{"formula": "tetragonal Ir2TaZrCa", "sg": "I-4m2", "case": "193Ir nuclear gamma resonance (NGR) spectrum", "xc": "DFT-r2SCAN", "quadrupolar splitting for Ir [mm/s]": -3.87, "Ir-site Vzz [×10²¹ V/m²]": -24.4, "asymmetry parameter η of the Ir EFG tensor": 0.42}
{"formula": "monoclinic AuAg2NaCl8", "sg": "P2/m", "xc": "r2SCAN+rVV10", "Ag-site Vzz [×10²¹ V/m²]": -4.24, "asymmetry parameter η of the Ag EFG tensor": 0.76}
{"formula": "rhombohedral Ti3La4O12", "sg": "R-3", "case": "neutral Ti vacancy (V_Ti), 6c position, (x, y, z) = (0, 0, 0.42), titanium-rich environment", "xc": "DFT-r2SCAN", "E_form [eV]": 13.37}
{"formula": "orthorhombic SnAu2CaS4", "sg": "I222", "case": "197Au nuclear gamma resonance (NGR) spectrum", "xc": "r2SCAN+rVV10", "quadrupolar splitting for Au [mm/s]": -5.27, "Au-site Vzz [×10²¹ V/m²]": -49.7, "asymmetry parameter η of the Au EFG tensor": 0.04}
{"formula": "Pd3PtGa", "sg": "Pnma", "xc": "DFT-r2SCAN", "Pt-site Vzz [×10²¹ V/m²]": -4.54, "asymmetry parameter η of the Pt EFG tensor": 0.19}
{"formula": "triclinic OsCoYb2O6", "sg": "P-1", "xc": "r2SCAN+U", "Os-site Vzz [×10²¹ V/m²]": 4.78, "asymmetry parameter η of the Os EFG tensor": 0.79}
{"formula": "monoclinic Bi2CaO4", "sg": "C2/c", "case": "electron carriers", "xc": "r2SCAN + spin-orbit coupling", "thermoelectric power at 300 K and a carrier density of 1e+21 cm⁻³ [μV/K]": -59}
{"formula": "tetragonal TiMgSc2", "sg": "P4/mmm", "xc": "r2SCAN + spin-orbit coupling", "magnetic anisotropy constant K [MJ/m³]": 0.017, "magneto-crystalline anisotropy energy E_MCA [meV per magnetic atom]": 0.0093}